{"formula": "gallium zinc oxide (amorphous, 5 Ga per 1 Zn)", "case": "O atom (bonded to 3 Ga; 3.54 Å from the defect) at an O vacancy holding one H (charge +1; as H on metal; the missing O was bonded to 3 Ga; nearest metals Ga at 1.8 Å, Ga at 2.2 Å, Ga at 2.4 Å, Ga at 3.3 Å and Ga at 3.5 Å)", "xc": "HSE06 on r2SCAN geometries", "remark": "such values missed their lab check; a learned potential made the glass", "¹⁷O NMR quadrupolar coupling parameter C_Q [MHz]": 6.12}
{"formula": "Ru(CH3C(CH)CHC(CH2)CH3)* on Ru(0001)", "xc": "RPBE//rev-vdW-DF2", "remark": "the same calculation in rev-vdW-DF2 missed its lab check", "ΔE_f (vs. Ru(s), CH4(g), H2(g)) [eV]": 8.44}
{"formula": "InGaZnO4", "sg": "P2/m", "case": "vacancy of Ga next to interstitial H, Ga and Zn ordered in rows, charge -2, atom: Zn with 5 O at 1.96 to 2.09 Å, 3.0 Å from the defect", "xc": "HSE06 ΔSCF on r2SCAN geometries", "remark": "such values missed their lab check, which had only other elements", "Zn 2p core-electron binding energy shift (ΔCEBE) relative to the pristine lattice [eV]": -1.08}
{"formula": "MoO2Cl2 on the fully Si–H terminated 4H-SiC(0001) surface", "case": "coverage 1.02 per nm², intact", "xc": "rev-vdW-DF2//r2SCAN+rVV10", "remark": "not checked against measurements", "energy of adsorption, negative when adsorption is favorable [eV]": -0.28}
{"formula": "the aqueous oxidation of the Si-Si bond of SiH(SiH3)2-SiH3 (a cluster model of silicon) by ClO⁻", "case": "3 further explicit waters, etchant at 1 mol/L, one-step oxidation", "xc": "B3LYP-D4/C-PCM", "remark": "this method missed its lab check", "free energy rise between the two structures that determine the ωB97M-V barrier (25 °C) [kJ/mol]": 60.5}
{"formula": "zinc-blende Si0.5Ge0.5", "sg": "F-43m", "case": "hydrogen–phosphorus complex (H_i–P_Si), an ordered alloy, charge +1, spin 1/2, about C3v symmetry, nucleus: P with 1 H at 1.50 Å and 3 Ge at 2.37 to 2.38 Å, part of the defect, 3.35 Å from the atom with the most spin", "xc": "DD-PBE0 on HSE06 geometries", "remark": "this charge is never the stable one", "site spin magnetisation (Voronoi-cell integration) [electrons]": 0.185}
{"formula": "cyclo[C(CH2CH3)CH2CH2CH2CH]* → cyclo[C(CH2CH3)CH2CH2CHCH]* + H* on Ni(111)", "xc": "RPBE//rev-vdW-DF2", "remark": "not checked against measurements", "reaction energy at infinite separation of the adsorbed species [eV]": -0.17}
{"formula": "diffusion of the Co self-interstitial along the Σ3 (112)[1-10] symmetric tilt grain boundary in fluorite CoSi2", "xc": "GGA-PBEsol", "remark": "not checked against measurements; not relaxed in its magnetic state", "point-defect segregation energy from bulk CoSi2 (negative if exothermic) [eV]": -0.35}